Simulation summary

Compound	Space group	Case	Method	Remark	Result	experimental value
Sr2Pd4Zn5	Fmmm	neutral Pd vacancy, 33-atom cell	DFT-LDA	-	density of states within about 0.4 eV of the Fermi energy 0.372 states/eV per atom	-
L12 Fe3Ga	-	-	DFT (PBEsol)	-	density of states within about 0.4 eV of the Fermi energy 0.676 states/eV per atom; spin polarization around the Fermi energy -14.37 %; largest local magnetic moment (spin contribution) 2.345 μB	Fe3Ga (Fm-3m): ordered moment 1.5 μB (for Fe, 298 K, site A)
Hf2Si	I4/mcm	-	HSE12s	-	density of states within about 0.4 eV of the Fermi energy 0.317 states/eV per atom	-
Ag3In4Sn	P3m1	Pb at the Sn position (Pb_Sn), 1/4 substitution	DFT (PBEsol)	-	density of states within about 0.4 eV of the Fermi energy 0.366 states/eV per atom	-
B3NPAs	Cm	neutral B vacancy (next to 2 N), 24-atom cell	HISS	-	density of states within about 0.4 eV of the Fermi energy 0.104 states/eV per atom	-
VMo7	R-3m	-	HSEsol	-	density of states within about 0.4 eV of the Fermi energy 0.412 states/eV per atom	-
β-Mn-type Mo3Al2C	-	Ag at the Mo position (Ag_Mo), 1/12 substitution	DFT (r2SCAN)	-	density of states within about 0.4 eV of the Fermi energy 0.561 states/eV per atom	-
HfNi6Sb	P4/mmm	Zr substituting for Hf, 1 in 4	DFT (r2SCAN)	-	density of states within about 0.4 eV of the Fermi energy 0.533 states/eV per atom	-
Ir3Pt2Ni	P-1	-	DFT-LDA	-	density of states within about 0.4 eV of the Fermi energy 1.349 states/eV per atom	-
WMo14Al	P4/mmm	neutral O interstitial (O_i), 32-site supercell	vdW-DF-C09	-	density of states within about 0.4 eV of the Fermi energy 0.590 states/eV per atom	-
Y8AuGe5	I-4	neutral Au-on-Ge antisite defect (Au_Ge) (site 1 of 2), 28-site supercell	r2SCAN+SOC	-	density of states within about 0.4 eV of the Fermi energy 0.596 states/eV per atom	-
ordered Sn0.5Ge0.25Si0.25	Pm	Bi at the Sn position (Bi_Sn) (site 4 of 6), 1/12 substitution	hybrid DFT (HSE06)	-	density of states within about 0.4 eV of the Fermi energy 0.129 states/eV per atom	-
NbW3	P42/mmc	neutral vacancy on the W sublattice (V_W) (12-fold site), 32-site supercell	hybrid DFT (HSE06)	-	density of states within about 0.4 eV of the Fermi energy 0.504 states/eV per atom	-
GeS	Amm2	neutral H interstitial (H_i), 24-site supercell	DFT-LDA	-	density of states within about 0.4 eV of the Fermi energy 0.159 states/eV per atom	-
Ti5NbAl6	Immm	neutral vacancy on the Al sublattice (V_Al) (next to 4 Al, 1 Nb and 7 Ti), 36-site supercell	DFT (r2SCAN)	-	density of states within about 0.4 eV of the Fermi energy 0.760 states/eV per atom	-
CsAgCl3	I4/mmm	-	DFT (PBEsol)	doubtful	density of states within about 0.4 eV of the Fermi energy 0.224 states/eV per atom	-
Ca3Mg2Al7	C2/m	Ga at the Al position (Ga_Al) (6-fold site), 1/21 substitution	DFT (PBEsol)	-	density of states within about 0.4 eV of the Fermi energy 0.425 states/eV per atom	-
YCuAl2	C2/m	-	PBEsol+U	-	density of states within about 0.4 eV of the Fermi energy 0.527 states/eV per atom	-
In4NAs3	Amm2	-	DFT-LDA	-	density of states within about 0.4 eV of the Fermi energy 0.192 states/eV per atom	-
Ta3V3Rh2	R32	-	rev-vdW-DF2	doubtful: the average over energy may be far from the value at the Fermi level itself, and can even change the other way	density of states within about 0.4 eV of the Fermi energy 0.898 states/eV per atom	-
YGa5Al	P4/mmm	neutral Ga self-interstitial (Ga_i), 28-site supercell	r2SCAN+SOC	-	density of states within about 0.4 eV of the Fermi energy 0.362 states/eV per atom	-
Pd6Ag2Ge	P-62m	-	hybrid DFT (HSE06)	-	density of states within about 0.4 eV of the Fermi energy 0.293 states/eV per atom	-
Sc2WBiO8	Cmmm	N substituting for O (next to 2 Sc and 1 W), 1 in 16	mBEEF	-	density of states within about 0.4 eV of the Fermi energy 0.103 states/eV per atom	-
Sn6GaGe8C3	P1	two solute atoms far from each other	hybrid DFT (HSE06)	-	density of states within about 0.4 eV of the Fermi energy 0.089 states/eV per atom	-
BaAuIn3	Fmm2	-	hybrid DFT (HSE06)	-	density of states within about 0.4 eV of the Fermi energy 0.371 states/eV per atom	-
Pd8PtTe6	P1	two solute atoms far from each other	r2SCAN+SOC	-	density of states within about 0.4 eV of the Fermi energy 0.532 states/eV per atom	-
Zr3Ni4Ge2Si2	C2/m	neutral H interstitial, 33-atom cell	DFT (PBEsol)	doubtful: it relaxed to a cell whose proportions differ from the given one's by over 8%	density of states within about 0.4 eV of the Fermi energy 0.414 states/eV per atom	-
Ti3Pt	Pm-3n	-	BLYP	-	density of states within about 0.4 eV of the Fermi energy 1.280 states/eV per atom	-
Zr6RuTe2	P31m	Se at the Te position (Se_Te), 1/6 substitution	DFT (PBEsol)	-	density of states within about 0.4 eV of the Fermi energy 0.796 states/eV per atom	-
MgScPt4Si2	Amm2	neutral Pt-on-Si antisite (6-fold site), 24-atom cell	r2SCAN+D3(BJ)-ATM	-	density of states within about 0.4 eV of the Fermi energy 0.365 states/eV per atom	-
ZrRu6P4	P-6m2	neutral P-on-Ru antisite defect (P_Ru) (4-fold site), 33-site supercell	N12	-	density of states within about 0.4 eV of the Fermi energy 0.448 states/eV per atom	-
Nb2V3Rh	P63/mmc	Mo at the vanadium position (Mo_V), with 16.7% molybdenum	DFT (r2SCAN)	-	density of states within about 0.4 eV of the Fermi energy 0.995 states/eV per atom	-